1. Cu2GaAlTe4 in I-42m, electrons: HSE06+SOC Seebeck coefficient at room temperature and a carrier concentration of 1e+18 cm⁻³ -362 uV/K, Seebeck coefficient at room temperature and a carrier concentration of 1e+19 cm⁻³ -179 uV/K, Seebeck coefficient at room temperature and a carrier concentration of 1e+20 cm⁻³ -58 uV/K
2. orthorhombic barium strontium zinc phosphide BaSrZnP₂ in Cmc2₁, free holes: r2SCAN+SOC (remark: The undoped crystal's own electrons and holes change the coefficient by 10 μV/K or more up to 10¹⁸ per cm³ at 900 K, and the second set's often at heavier doping and lower temperature too. Those values hang on the gap, and on giving electrons and holes the same relaxation time. r2SCAN usually makes a gap too narrow. HSE06 gives these bands a gap of 1.28 eV) Seebeck coefficient at room temperature and a carrier concentration of 1e+18 cm⁻³ 419 uV/K, Seebeck coefficient at room temperature and a carrier concentration of 1e+19 cm⁻³ 230 uV/K, Seebeck coefficient at room temperature and a carrier concentration of 1e+20 cm⁻³ 100 uV/K, Seebeck coefficient at room temperature and a carrier concentration of 1e+21 cm⁻³ 48 uV/K
3. rhombohedral AlZnAsS in R3m, electron carriers: HSE06+SOC Seebeck coefficient at room temperature and a carrier concentration of 1e+18 cm⁻³ -288 uV/K, Seebeck coefficient at room temperature and a carrier concentration of 1e+19 cm⁻³ -117 uV/K, Seebeck coefficient at room temperature and a carrier concentration of 1e+20 cm⁻³ -35 uV/K
4. BaZnF4 in Cmc21, electrons: r2SCAN+SOC Seebeck coefficient at room temperature and a carrier concentration of 1e+18 cm⁻³ -412 uV/K, Seebeck coefficient at room temperature and a carrier concentration of 1e+19 cm⁻³ -220 uV/K, Seebeck coefficient at room temperature and a carrier concentration of 1e+20 cm⁻³ -72 uV/K
5. trigonal PdCaTeO₆ in P3̄1c, electron carriers: r2SCAN+SOC (remark: The electrons are so heavy that they may hop rather than move in bands, which the calculation assumes) Seebeck coefficient at room temperature and a carrier concentration of 1e+18 cm⁻³ -792 uV/K, Seebeck coefficient at room temperature and a carrier concentration of 1e+19 cm⁻³ -594 uV/K, Seebeck coefficient at room temperature and a carrier concentration of 1e+20 cm⁻³ -395 uV/K, Seebeck coefficient at room temperature and a carrier concentration of 1e+21 cm⁻³ -195 uV/K
6. triclinic LaNbO₆Te in P1̄, electron carriers: r2SCAN+SOC (remark: The electrons are so heavy that they may hop rather than move in bands, which the calculation assumes) Seebeck coefficient at room temperature and a carrier concentration of 1e+18 cm⁻³ -715 uV/K, Seebeck coefficient at room temperature and a carrier concentration of 1e+19 cm⁻³ -517 uV/K, Seebeck coefficient at room temperature and a carrier concentration of 1e+20 cm⁻³ -318 uV/K, Seebeck coefficient at room temperature and a carrier concentration of 1e+21 cm⁻³ -118 uV/K
7. Li2NiO3 in C2/m, electrons: r2SCAN+U+SOC Seebeck coefficient at room temperature and a carrier concentration of 1e+18 cm⁻³ -639 uV/K, Seebeck coefficient at room temperature and a carrier concentration of 1e+19 cm⁻³ -441 uV/K, Seebeck coefficient at room temperature and a carrier concentration of 1e+20 cm⁻³ -250 uV/K, Seebeck coefficient at room temperature and a carrier concentration of 1e+21 cm⁻³ -108 uV/K
8. GaTaO4 in I41md, electrons: r2SCAN+SOC Seebeck coefficient at room temperature and a carrier concentration of 1e+18 cm⁻³ -505 uV/K, Seebeck coefficient at room temperature and a carrier concentration of 1e+19 cm⁻³ -309 uV/K, Seebeck coefficient at room temperature and a carrier concentration of 1e+20 cm⁻³ -131 uV/K, Seebeck coefficient at room temperature and a carrier concentration of 1e+21 cm⁻³ -34 uV/K
9. SrGeV2O8 in C2/c, electrons: HSE06+SOC Seebeck coefficient at room temperature and a carrier concentration of 1e+18 cm⁻³ -730 uV/K, Seebeck coefficient at room temperature and a carrier concentration of 1e+19 cm⁻³ -532 uV/K, Seebeck coefficient at room temperature and a carrier concentration of 1e+20 cm⁻³ -334 uV/K, Seebeck coefficient at room temperature and a carrier concentration of 1e+21 cm⁻³ -145 uV/K
10. orthorhombic silver metaniobate in Cmcm, electron carriers: HSE06+SOC Seebeck coefficient at room temperature and a carrier concentration of 1e+18 cm⁻³ -491 uV/K, Seebeck coefficient at room temperature and a carrier concentration of 1e+19 cm⁻³ -299 uV/K, Seebeck coefficient at room temperature and a carrier concentration of 1e+20 cm⁻³ -152 uV/K, Seebeck coefficient at room temperature and a carrier concentration of 1e+21 cm⁻³ -61 uV/K
11. cubic thallium palladium oxide TlPd₃O₄ in Fm3̄m, electron carriers: r2SCAN+SOC (remark: The undoped crystal's own electrons and holes change the coefficient by 10 μV/K or more up to 10¹⁸ per cm³ at 900 K, and the second set's often at heavier doping and lower temperature too. Those values hang on the gap, and on giving electrons and holes the same relaxation time. r2SCAN usually makes a gap too narrow. HSE06 gives these bands a gap of 1.96 eV) Seebeck coefficient at room temperature and a carrier concentration of 1e+18 cm⁻³ -468 uV/K, Seebeck coefficient at room temperature and a carrier concentration of 1e+19 cm⁻³ -276 uV/K, Seebeck coefficient at room temperature and a carrier concentration of 1e+20 cm⁻³ -128 uV/K, Seebeck coefficient at room temperature and a carrier concentration of 1e+21 cm⁻³ -111 uV/K
12. orthorhombic strontium rhodium boride Sr₃Rh₈B₆ in Fmmm, free holes: r2SCAN+SOC (remark: The undoped crystal's own electrons and holes change the coefficient by 10 μV/K or more up to 10²¹ per cm³ at 300 K, up to 10²¹ at 600 K and up to 10²¹ at 900 K, and the second set's often at heavier doping and lower temperature too. Those values, of which some even have their sign reversed, hang on the overlap, and on giving electrons and holes the same relaxation time. r2SCAN can close a real gap. HSE06 gives these bands no gap) Seebeck coefficient at room temperature and a carrier concentration of 1e+18 cm⁻³ 2 uV/K, Seebeck coefficient at room temperature and a carrier concentration of 1e+19 cm⁻³ 2 uV/K, Seebeck coefficient at room temperature and a carrier concentration of 1e+20 cm⁻³ 2 uV/K, Seebeck coefficient at room temperature and a carrier concentration of 1e+21 cm⁻³ -3 uV/K
13. tetragonal In₂TeSe₂ in I4₁md, electron carriers: r2SCAN+SOC Seebeck coefficient at room temperature and a carrier concentration of 1e+18 cm⁻³ -290 uV/K, Seebeck coefficient at room temperature and a carrier concentration of 1e+19 cm⁻³ -119 uV/K, Seebeck coefficient at room temperature and a carrier concentration of 1e+20 cm⁻³ -34 uV/K
14. orthorhombic cesium lutetium cadmium telluride CsLuCdTe₃ in Cmcm, free holes: HSE06+SOC Seebeck coefficient at room temperature and a carrier concentration of 1e+18 cm⁻³ 406 uV/K, Seebeck coefficient at room temperature and a carrier concentration of 1e+19 cm⁻³ 218 uV/K, Seebeck coefficient at room temperature and a carrier concentration of 1e+20 cm⁻³ 82 uV/K, Seebeck coefficient at room temperature and a carrier concentration of 1e+21 cm⁻³ 20 uV/K
15. ReO3-type uranic oxide, electron carriers: HSE06+SOC Seebeck coefficient at room temperature and a carrier concentration of 1e+18 cm⁻³ -744 uV/K, Seebeck coefficient at room temperature and a carrier concentration of 1e+19 cm⁻³ -546 uV/K, Seebeck coefficient at room temperature and a carrier concentration of 1e+20 cm⁻³ -348 uV/K, Seebeck coefficient at room temperature and a carrier concentration of 1e+21 cm⁻³ -154 uV/K
16. MgZnSeS in P3m1, holes: HSE06+SOC Seebeck coefficient at room temperature and a carrier concentration of 1e+18 cm⁻³ 466 uV/K, Seebeck coefficient at room temperature and a carrier concentration of 1e+19 cm⁻³ 274 uV/K, Seebeck coefficient at room temperature and a carrier concentration of 1e+20 cm⁻³ 118 uV/K, Seebeck coefficient at room temperature and a carrier concentration of 1e+21 cm⁻³ 45 uV/K